YPtAg2(100) surface (space group I4/mmm, no. 139), 6.0 Å film by r²SCAN+SOC -> vacuum work function 4.03 eV
NdCoAsO(101) surface (space group P4/nmm, no. 129), 3.5 Å film by GGA-PBEsol -> surface energy γ 1.13 J m⁻²
CaRu2CP(100) surface (space group Cmcm, no. 63), 7.5 Å film by GGA-PBEsol -> near-Fermi-level density of states (DOS, window half-width ≈ 0.2 eV) 0.539 states/eV per atom
PuSb (space group Fm-3m), (001) surface, 12.3 Å film by HSE06 (remark: doubtful: it includes the strain energy of another functional's geometry) -> surface energy γ -0.36 J m⁻²
PtAuB2 (space group F222, no. 22) by GGA-PBEsol -> n(589 nm) 2.123, imaginary refractive index (193 nm) 1.839
Y4Pd3Cu (space group Pmm2, no. 25) by r²SCAN -> cell parameter a 3.765 Å, b 4.512 Å, c lattice constant 10.45 Å
Pt2PdAl (space group Fmmm, no. 69), substitutional gallium on the aluminum site, 1 in 8 by PET-MAD-S 1.6 (machine-learned potential) -> substitutional energy 0.87 eV
In6Al7 (space group R-3m, no. 166) by r²SCAN+SOC -> near-Fermi-level density of states (DOS, window half-width ≈ 0.4 eV) 0.379 states/eV per atom
Ni2HfSi(001) surface (space group Pmma, no. 51), 18.1 Å film by r²SCAN -> theoretical band-gap energy 0.00 eV
YSbS3 (space group P2_1/m, no. 11) by BLYP -> effective mass of electrons 0.74 mₑ
HfNi2B2(100) surface (space group I4/mmm, no. 139), 6.8 Å film by GGA-PBEsol -> theoretical band-gap energy 0.00 eV
Pt2Se3Te (space group C2/m, no. 12), isolated sheet, 1 layer by mTASK -> VBM depth below vacuum 5.17 eV